According to LDA, AlN (Fm-3m) (-2% biaxial strain in the (110) plane) has a total energy per atom referenced to zero strain of 15.59 meV per atom and a mean biaxial stress (tension positive) of -15.52 GPa.
At the r²SCAN level, delafossite ScCuO2 (R-3m) (-2.4% uniaxial strain along [0001]) shows a total energy per atom referenced to zero strain of 7.496 meV per atom and a uniaxial stress (tension positive) of -7.651 GPa.
At the r²SCAN level, Mg3MoP4 (Pmn21) (-0.5% uniaxial strain along [100]) shows a total energy per atom referenced to zero strain of 0.084 meV per atom and a uniaxial stress (tension positive) of -0.228 GPa.
At the WC level, zinc-blende SiGe (F-43m) (+2.25% uniaxial strain along [110]) shows a total energy per atom referenced to zero strain of 4.646 meV per atom and a uniaxial stress (tension positive) of 3.051 GPa.
According to GGA-PBEsol, Be3MgSeTe3 (R3m) (-2.4% uniaxial strain along [0001]) has a total energy per atom referenced to zero strain of 4.706 meV per atom and a uniaxial stress (tension positive) of -2.710 GPa.
At the r²SCAN level, wurtzite BeO (P63mc) (-1.5% uniaxial strain along [0001]) shows a total energy per atom referenced to zero strain of 2.434 meV per atom and a uniaxial stress (tension positive) of -7.135 GPa.
According to PET-MAD-S 1.6 (machine-learned potential), cubic Hf3N4 (I-43d) (+3% uniaxial strain along [110], other dimensions held) has a total energy per atom referenced to zero strain of 7.963 meV per atom and a uniaxial stress (tension positive) of 6.776 GPa.
According to r2SCAN+SOC, RhAl3S6 (R-3) (+1.6% uniaxial strain along [0001]) has a total energy per atom referenced to zero strain of 1.586 meV per atom and a uniaxial stress (tension positive) of 1.832 GPa.
At the GGA-PBEsol level, FeSi-type RuSi (P213) (-2% biaxial strain in the (111) plane) shows a total energy per atom referenced to zero strain of 15.89 meV per atom and a mean biaxial stress (tension positive) of -10.03 GPa.
At the rev-vdW-DF2 level, TeSe2 (C2/m) (-1.5% biaxial strain in the (100) plane) shows a total energy per atom referenced to zero strain of 2.943 meV per atom and a mean biaxial stress (tension positive) of -0.990 GPa.
At the r²SCAN level, Rb2K2SeS (Pmn21) (-0.5% biaxial strain in the (010) plane) shows a total energy per atom referenced to zero strain of 0.209 meV per atom and a mean biaxial stress (tension positive) of -0.195 GPa.
At the GGA-PBEsol level, LaLu3O6 (Pmn21) (+1% biaxial strain in the (100) plane) shows a total energy per atom referenced to zero strain of 2.174 meV per atom and a mean biaxial stress (tension positive) of 2.720 GPa.